DFT results

formula & symmetry & theory & remark & ΔH$_{mix}$ relative to Hf$_{5}$CN$_{4}$ (I4/m) and Hf$_{5}$CP$_{4}$ (I4/m) [meV per atom] \\
\hline
Hf$_{5}$CP$_{2}$N$_{2}$ & Cm & DFT-LDA & doubtful: it includes the strain energy of another functional's geometry & 204.7 \\